Calculations on P$_{Si}$ in Hf$_{3}$SiO$_{8}$ [I-42m] (at the chemical potential limit most favorable to the defect) with r2SCAN with HSE06 band edges (remark: further charges may be stable) yield a defect formation energy at mid-gap of -0.33 eV.
With hybrid DFT (HSE06), we obtain for the (110) surface of ordered Mg$_{0.25}$Hg$_{0.75}$Te [P-43m] (outermost layer Hg$_{2}$Te$_{2}$, subsurface MgHgTe$_{2}$, from the bulk band edges) an IP of 5.6 eV.
Calculations on Hg$_{Se}$ in Hg$_{4}$BeSe$_{5}$ [I-4] (8g site at (0.08, 0.82, 0.79)) with r2SCAN+rVV10 with HSE06 band edges yield a transition level ε(+2/+1) measured from the VBM of 0.61 eV, a transition level ε(+2/+1) measured down from the CBM of 0.01 eV, a transition level ε(+1/0) measured from the VBM of 0.62 eV and a transition level ε(+1/0) measured down from the CBM of 0.00 eV.
With hybrid DFT (HSE06), we obtain for the (011) surface of Ba$_{2}$SiSe$_{4}$ [P2$_{1}$/m] (outermost layer Ba, subsurface 2 Se, from the bulk band edges) a conduction band minimum below the vacuum level of 1.8 eV.